Computed values

NiTi₂ (Fm3̄m, no. 225) by PBEsol (remark: without LO-TO splitting) => highest-frequency Γ mode without LO–TO splitting 259 cm-1
Cs₃As₅O₉ (P31m, no. 157) by PBE => enthalpy of formation -1.46 eV/atom
Sr₃ZrOsO₇ (I4mm, no. 107) by HSE06 => net spin moment 0.07 μB per atom
TiNb₂CN₂ (P3m1, no. 156) by PBEsol => electronic density of states near the Fermi level (within about 0.2 eV) 0.445 states/eV per atom